First-principles data

[r2SCAN] iron gallium boride Fe4Ga4B (P4/mcc) (remark: the magnetic order is undecided): largest atom-resolved magnetic moment = 2.45 μB, magnetization = 0.87 T, spin polarization ratio at the Fermi energy (absolute value) = 23 %, energy of the lowest non-ferromagnetic order relative to the ferromagnetic state = 2 meV per magnetic atom
[r2SCAN] K7SrAl8O15N (P-1), (001) surface: specific surface energy = 1.15 J m-2
[r2SCAN+D4] gallium tantalum selenide GaTa4Se9 (P3m1): D_calc = 5.99 g cm⁻³, electronic DOS g(E_F) = 0.45 per eV per atom
[r2SCAN+rVV10] sodium gallium antimonide NaGaSb2 (P2_1/c): net spin moment = 0.00 μ_B/atom
[r2SCAN] intermetallic CuAg5Zn4Ga2 (Pmm2): net spin moment = 0.00 μ_B/atom
[r2SCAN] cobalt germanide Co2Ge3 (P-3m1) (remark: the magnetic order is undecided): net spin moment = 0.02 μ_B/atom
[r2SCAN] intermetallic LiScNbAl (F-43m), (111) surface: specific surface energy = 1.49 J m-2
[r2SCAN] Sn5Sb2Te8 (I4/mmm): net spin moment = 0.00 μ_B/atom